PET-MAD-S 1.6 (machine-learned potential) gives a nanosheet of Pb1 Se2 Sn1 an average in-plane Young's modulus Y$_{2D}$ of 43.24 N/m. DFT-r2SCAN predicts that a nanosheet of Ga6 S2 Se3 Te1 has an average in-plane Young's modulus Y$_{2D}$ of 77.88 N/m. DFT-r2SCAN gives a nanosheet of carbon (remark: doubtful: the k-mesh, or the interpolation on it, may be too coarse) an average in-plane Young's modulus Y$_{2D}$ of 60.41 N/m. DFT-PBEsol predicts that a sheet of Hf2ZrSe6 has an average in-plane Young's modulus Y$_{2D}$ of 67.69 N/m.